formula  space group  system  method  result
YNiAuZn  R3m  +2.25% biaxial strain in the (0001) plane, other dimensions held  PBEsol  min. optical phonon freq. at Γ (imag. as negative) 83.06 cm-1
CdZrN2  R-3m, No. 166  -  r2SCAN+SOC  calculated minimum vertical band gap 2.649 eV